First-principles data

With PET-OMat-S (machine-learned potential), we obtain for ordered Sn3Sb0.5As1.5 [R-3m, #166] a formation energy of 0.16 eV atom⁻¹. With PET-OMAD-S (machine-learned potential), we obtain for Ta2W3Ge5Si5 [Cm, #8] a formation energy of -0.27 eV atom⁻¹. Calculations on Y2FeAl3 [R-3m, #166] with PET-OMat-S (machine-learned potential) yield a formation energy of -0.41 eV atom⁻¹. Calculations on CaBaTi2O6 [P4/mmm] with LDA (remark: doubtful: it includes the strain energy of another functional's geometry) yield a formation energy of -3.49 eV atom⁻¹. With PBE, we obtain for HoCuMnSn2 [P4/nmm] a formation energy of -0.23 eV atom⁻¹. With PBE+D4, we obtain for NaBiOTe [P4/nmm, #129] a formation energy of -0.77 eV atom⁻¹. With PET-OMat-S (machine-learned potential), we obtain for Cd6Se3TeS2 [P2] a formation energy of -0.49 eV atom⁻¹. Calculations on AlBN2 [Amm2, #38] with LDA (remark: doubtful: it includes the strain energy of another functional's geometry) yield a formation energy of -1.05 eV atom⁻¹. With PBE, we obtain for Al3Sb2As [P3m1, #156] a formation energy of -0.24 eV atom⁻¹. Calculations on Sc2LuAlO6 [R3] with SevenNet-0 (machine-learned potential) yield a formation energy of -3.42 eV atom⁻¹. With PBEsol, we obtain for Ni3SO6 [R3, #146] a formation energy of -0.79 eV atom⁻¹. With PET-OMat-S (machine-learned potential), we obtain for FeCo3S8 [R-3, #148] a formation energy of -0.40 eV atom⁻¹. Calculations on AgPtAu2 [P-6m2] with MACE-MPA-0 (machine-learned potential) yield a formation energy of 0.01 eV atom⁻¹. With PBE, we obtain for NbMo2ReS8 [P3m1] (remark: doubtful: it includes the strain energy of another functional's geometry) a formation energy of -0.77 eV atom⁻¹. With PBE, we obtain for PtPdCo2Si4 [Pm, #6] a formation energy of -0.59 eV atom⁻¹. With LDA, we obtain for ordered CdS0.2Te0.8 [R3m, #160] a formation energy of -0.39 eV atom⁻¹. With r²SCAN+rVV10, we obtain for TaVMoO8 [P1] (P1 order with 80% unlike pairs) a formation energy of -2.51 eV atom⁻¹. With PBEsol, we obtain for PbSnO2Se [I4mm, #107] a formation energy of -0.93 eV atom⁻¹. Calculations on Co2PtNi [Pmmm, #47] with r²SCAN yield a formation energy of -0.08 eV atom⁻¹. Calculations on Si3N2O3 [Cmc2_1, #36] with MACE-MPA-0 (machine-learned potential) yield a formation energy of -1.81 eV atom⁻¹. Calculations on ordered Hf0.25Zr0.5Ti0.25O2 [P-42m, #111] with MACE-MPA-0 (machine-learned potential) yield a formation energy of -3.46 eV atom⁻¹. Calculations on SnMoSe4 [P-6m2, #187] with PBE+D3(BJ) yield a formation energy of -0.29 eV atom⁻¹. With PET-OMat-S (machine-learned potential), we obtain for PtCu [Pm-3m, #221] a formation energy of -0.10 eV atom⁻¹. With PBEsol, we obtain for MoP [P6_3/mmc, #194] (remark: doubtful: it includes the strain energy of another functional's geometry) a formation energy of -0.69 eV atom⁻¹.